Computed values

An O atom (bonded to S) of gaseous thionyl chloride (SOCl2) (molecule in vacuo) was studied in CCSD(T) with a fixed core hole on r2SCAN+rVV10 geometries, where its oxygen 1s core-electron binding energy shift (ΔCEBE) from O bonded to 2 H in gaseous H₂O equals -0.80 eV.